First-principles data

We ran PET-MAD-S 1.6 (machine-learned potential) on Cs2RbYF6 (Fm-3m) (remark: without LO-TO splitting) and found that its maximum zone-center phonon frequency (no LO-TO splitting) is 488 cm⁻¹. When CoCuC2 (Amm2) is calculated with PBE, the lattice parameter a is 2.503 Å, the length of lattice vector b is 3.902 Å, the c-axis lattice parameter is 7.130 Å, the ρ is 6.988 g/cc, the average distance from each atom to its closest neighbor is 1.715 Å and the minimum first-shell distance around C is 1.459 Å. We ran PBE on 6H-SiC (starting from P63mc structure 2) and found that its E_f is -0.27 eV/atom. In the lab, it shows a formation enthalpy of -65.2 kJ/mol (6H, 298 K). When tetragonal Sr3Ru2O7 is calculated with AM05, the density of states within about 0.4 eV of the Fermi energy is 0.534 states/eV per atom, the electron spin polarization in an energy window around E_F is -9.23 % and the largest local spin magnetic moment μ_spin is 0.765 Bohr magnetons. We ran PBE on HfWO5 (Pmn21) (-1% (010) biaxial strain) and found that its average electron effective mass is 0.82 mₑ. We ran PET-OMAD-S (machine-learned potential) on AgSbTeSe (R3m) (remark: without LO-TO splitting) and found that its maximum zone-center phonon frequency (no LO-TO splitting) is 153 cm⁻¹. When CoAl5 (P2/m) is calculated with PBE, the E_f is -0.14 eV/atom. When Li2NbBiO6 (R-3) (-0.75% [0001] uniaxial strain) is calculated with PBEsol, the avg. transverse strain ε_T is 0.248 %. We ran PBEsol on PtPd4CoSi3 (Pm) (shear strain of +6.75% between the [001] and [010] directions) and found that its average distance from each atom to its closest neighbor is 2.399 Å, its minimum first-shell distance around Pt is 2.521 Å and its distance from Pt to its farthest first-shell neighbor is 2.931 Å. We ran rev-vdW-DF2 on NiZnN2Cl2 (Amm2) (at 6 GPa) and found that its volume per atom is 13.6 Å3/atom. When Ti4Ni3P8 (P-4m2) is calculated with PBE, the lattice parameter a is 3.479 Å, the c-axis lattice parameter is 16.89 Å, the ρ is 4.999 g/cc and the average distance from each atom to its closest neighbor is 2.382 Å. When ZrSi2O6 (C222) (-1.5% (100) biaxial strain) is calculated with HSE06@PBE, the calculated band-gap energy is 6.82 eV. We ran r²SCAN on K2SbNbO6 (Pm) and found that its volume per atom is 12.7 Å3/atom. We ran r²SCAN on InGaAs2 (P3m1) (+1.5% (11-20) biaxial strain) and found that its lattice parameter a is 4.189 Å, its c-axis lattice parameter is 6.967 Å, its ρ is 5.309 g/cc, its average distance from each atom to its closest neighbor is 2.524 Å, its minimum first-shell distance around In is 2.605 Å and its distance from In to its farthest first-shell neighbor is 2.677 Å. We ran PBEsol on Mg4As2O9 (P-3c1) (remark: doubtful: it includes the strain energy of another functional's geometry) and found that its E_f is -2.18 eV/atom. When AgCo2Sn (F-43m) is calculated with MACE-MPA-0 (machine-learned potential), the volume per atom is 15.1 Å3/atom.